Simulation summary

Q: What does r2SCAN+SOC give for Ge substituting for Ga (site 5 of 5) in Ga5AlAsSb5 (Pm) (1 in 20) (remark: doubtful: it includes the strain energy of another functional's geometry)?
A: The substitutional energy is 1.11 eV.